## a-InGaZnO4 cooled at a rate of 270 × 10¹² K/s, O atom (neighbours Ga at 1.92 Å (which has 5 O), Zn at 1.94 Å (4 O), Zn at 2.08 Å (5 O), In at 2.36 Å (6 O)), no defects, quench #7
DFT (r2SCAN) results
remark: not checked against measurements; a learned potential made the glass
O 1s XPS binding energy shift (initial-state approximation) referenced to the mean of all O sites in the defect-free film: -0.22 eV